Simulation summary

Q: What does RPBE//r²SCAN+rVV10 give for the reaction O-H* + Hf(NEtMe)4 → O-Hf(NEtMe)3* + HNEtMe (first ligand exchange) on hydroxyl-terminated β-Ga2O3(010), 5.8 terminal OH and 5.8 bridging OH per nm² (slab model with a 1.37 nm² lateral cell) (remark: r2SCAN+rVV10 missed its lab check on barriers; a barrierless path may exist; a lower path may exist)?
A: The Ea from the adsorbed state is 0.27 eV, the transition-state energy relative to the separated reactants is 1.42 eV, the Ea,rev (from adsorbed products) is 0.76 eV and the overall barrier height, largest energy difference between any state and a later, higher one, counting desorption is 1.42 eV.

Q: What does optB88-vdW//rev-vdW-DF2 give for N2O adsorbed on Ru(0001) precovered with 1.3 dmpd per nm² (1.59 nm² cell, dmpd: 2,4-dimethylpentadienyl) (remark: the same calculation in rev-vdW-DF2 missed its lab check on clean surfaces)?
A: The adsorption energy (negative values indicate binding) is -1.53 eV.